1. orthorhombic HfSc$_{2}$O$_{2}$ [Immm]: HSE06 hybrid DFT (remark: without LO-TO splitting) highest zone-center phonon 514 cm⁻¹
2. orthorhombic ordered Ta$_{0.5}$Nb$_{0.5}$VN$_{2}$ [Pmm2]: MACE-MPA-0 (machine-learned potential) (remark: without LO-TO splitting) highest zone-center phonon 608 cm⁻¹
3. trigonal PtLaSbO$_{6}$ [P312], -1.6% equibiaxial strain in (0001): DFT (PBEsol) (remark: without LO-TO splitting) highest zone-center phonon 669 cm⁻¹
4. tetragonal AlIn$_{2}$NAs$_{2}$ [I$\bar{4}$m2], +1% equibiaxial strain in (001): DFT (PBEsol) (remark: without LO-TO splitting) highest zone-center phonon 410 cm⁻¹
5. tetragonal Ga$_{3}$NSb$_{2}$ [I$\bar{4}$m2], fixed In$_{3}$NSb$_{2}$ cell: r2SCAN meta-GGA (remark: without LO-TO splitting) highest zone-center phonon 303 cm⁻¹
6. MgSc2SnO6 [R3]: MACE-MPA-0 (machine-learned potential) (remark: without LO-TO splitting) highest zone-center phonon 617 cm⁻¹
7. cubic RuMnTa$_{2}$ [Fm$\bar{3}$m]: HSE06 hybrid DFT (remark: without LO-TO splitting) highest zone-center phonon 271 cm⁻¹
8. Nb2Ti2GeSi [P4mm]: r2SCAN meta-GGA (remark: without LO-TO splitting) highest zone-center phonon 403 cm⁻¹